Zn3BeAl8O16 in P63mc by r2SCAN meta-GGA -> volume per atom 9.1 Å^3/atom